{"formula": "Ni2AgCuIn8", "sg": "P422", "case": "(110) surface, 9.3 Å film", "xc": "HSE06 hybrid DFT", "remark": "doubtful", "density of states N(E) averaged over approximately E_F ± 0.2 eV [states/eV per atom]": 0.457}
{"formula": "Mg2Sc6N", "sg": "Fm-3m", "case": "neutral N vacancy, 36-atom cell, from the pure elements", "xc": "r²SCAN+D3(BJ)-ATM", "defect formation energy [eV]": 5.0}
{"formula": "Heusler ScCu2Ga", "sg": "Fm-3m", "case": "(110) surface, 10.8 Å film", "xc": "HSE06 hybrid DFT", "vacuum work function [eV]": 3.9}
{"formula": "V2AgNaO4F4", "sg": "P2/c, No. 13", "case": "neutral interstitial Cu (Cu_i), 48-atom cell", "xc": "N12", "net spin magnetic moment per cell [μB]": 1, "largest atomic spin magnetic moment [μB]": 0.474}
{"formula": "hexagonal YSi2", "case": "substitutional Sb impurity at the Si site (Sb_Si), 1 in 24", "xc": "r2SCAN meta-GGA", "cell parameter a [Å]": 4.119, "c-axis lattice parameter [Å]": 3.994, "average nearest-neighbor distance at the 3-coordinate dopant site [Å]": 2.643, "relative variation of the volume per atom [%]": 2.582}
{"formula": "Ta2AlLaO8", "sg": "Cm, No. 8", "case": "substitutional F impurity at the O site (F_O) (site 4 of 8), 6.25% F", "xc": "r2SCAN meta-GGA", "remark": "doubtful", "net spin magnetic moment per cell [μB]": 0.333, "largest atomic spin magnetic moment [μB]": 0.060}
{"formula": "TiSiC2", "sg": "P-4m2, No. 115", "case": "neutral Si vacancy (V_Si), 32-atom cell", "xc": "MS-PBEl", "remark": "doubtful: the moment doesn't fit the electron count, so bands are partly filled on this k-mesh", "net spin magnetic moment per cell [μB]": 2.666, "largest atomic spin magnetic moment [μB]": 0.230}
{"formula": "InZn3Ca2", "sg": "Cm, No. 8", "case": "(010) slab, 9.1 Å film", "xc": "DFT (PBEsol)", "γ_surf [J/m^2]": 1.0}
{"formula": "Al2Ga5ScN8", "sg": "Cm, No. 8", "xc": "HSE06 hybrid DFT", "calculated largest E_g near the Fermi energy [eV]": 3.699, "calculated energy gap between occupied and unoccupied states [eV]": 3.699}
{"formula": "YOCl", "sg": "R-3m, No. 166", "case": "substitutional N impurity at the O site (N_O), 1 in 8", "xc": "r²SCAN+D3(BJ)-ATM", "calculated largest E_g near the Fermi energy [eV]": 2.855, "calculated energy gap between occupied and unoccupied states [eV]": 1.374}
{"formula": "SnGe", "sg": "P6_3mc, No. 186", "case": "(10-10) slab, 3.7 Å film, hydrogen-capped", "xc": "r2SCAN meta-GGA", "EA [eV]": 3.6}
{"formula": "tetragonal HfO2", "case": "substitutional Re impurity at the Hf site (Re_Hf), 1 in 16", "xc": "DFT (PBEsol)", "net spin magnetic moment per cell [μB]": 1, "largest atomic spin magnetic moment [μB]": 0.562}
{"formula": "CuK3C4N4", "sg": "R3c, No. 161", "case": "neutral N-on-C antisite defect (N_C) (3-fold site), 24-atom cell", "xc": "MS0", "net spin magnetic moment per cell [μB]": 1, "largest atomic spin magnetic moment [μB]": 0.290}
{"formula": "Al6Cu2NiPt", "sg": "P3m1, No. 156", "case": "neutral Cu vacancy (V_Cu) (next to 8 Al and 3 Pt), 30-atom cell", "xc": "HSEsol", "density of states N(E) averaged over approximately E_F ± 0.4 eV [states/eV per atom]": 0.166}
{"formula": "Mn2PtPd", "sg": "Pmmm", "case": "(110) surface, 4.4 Å film", "xc": "DFT (PBEsol)", "remark": "not the ground state", "net spin moment [μ_B/atom]": 2.3}
{"formula": "SrCa2N2", "sg": "P-3m1", "case": "(11-20) surface, 11.8 Å film", "xc": "HSE06 hybrid DFT", "γ_surf [J/m^2]": 1.1}
{"formula": "VMoS3Te", "sg": "P3m1, No. 156", "xc": "DFT-LDA", "density of states N(E) averaged over approximately E_F ± 0.4 eV [states/eV per atom]": 0.363, "electron spin polarization in an energy window around E_F [%]": -27.77, "largest atomic spin magnetic moment [μB]": 0.937}
{"formula": "Sn3PdLa3Ge2", "sg": "P-62m, No. 189", "xc": "PET-MAD-S 1.6 (machine-learned potential)", "K_0 [GPa]": 60}
{"formula": "In2Cu3PdZr2", "sg": "P-4m2, No. 115", "case": "substitutional Zn impurity at the In site (Zn_In), 1 in 8", "xc": "HSE06 hybrid DFT", "substitution energy E_sub [eV]": 0.3}
{"formula": "ZnVSrF6", "sg": "P312, No. 149", "case": "(11-20) slab, 8.1 Å film", "xc": "r²SCAN+rVV10", "net spin moment [μ_B/atom]": 0.3}
{"formula": "CoRh", "sg": "P4/mmm, No. 123", "xc": "DFT (PBEsol)", "longitudinal sound velocity v_l (polycrystalline) [km s⁻¹]": 6.090, "v_t (polycrystal) [km s⁻¹]": 3.505, "Debye temperature derived from elastic moduli [K]": 506.1}
{"formula": "Cu2Au3", "sg": "I4/mmm, No. 139", "case": "(110) slab, 4.0 Å film", "xc": "r2SCAN meta-GGA", "γ_surf [J/m^2]": 1.2, "experimental value": "Cu0.4Au0.6 (alloy): mean surface energy = 0.91 J/m² (1123 K)"}
{"formula": "PrZnSbO", "sg": "P4/nmm", "case": "neutral O vacancy, 32-atom cell", "xc": "MVS", "remark": "doubtful: the cell's symmetry or starting geometry may have kept it from a lower structure", "largest atomic spin magnetic moment [μB]": 2.065}
{"formula": "Sn3Br2I4", "sg": "P-3m1, No. 164", "case": "substitutional Sb impurity at the Sn site (Sb_Sn) (next to 3 Br and 3 I), 1 in 12", "xc": "DFT-LDA", "remark": "doubtful: it includes the strain energy of another functional's geometry", "substitution energy E_sub [eV]": 1.7}